Calculated properties

## amorphous-phase InGaZnO$_4$, O atom (bonded to 1 In, 1 Ga and 1 Zn; 1.81 Å from the defect) at interstitial H (charge -1; as a hydroxyl; nearest metals Ga at 2.6 Å, Zn at 2.6 Å, Zn at 2.7 Å, In at 3.0 Å and Ga at 3.2 Å)
LAK on r²SCAN geometries results
remark: such values missed their lab check; a learned potential made the glass; it may ionize in a larger cell; metals trap two of the electrons, and in HSE06 such forms are almost never as stable as charge +1; includes a lasting rearrangement of the glass
quadrupole coupling C_Q of ¹⁷O: 3.79 MHz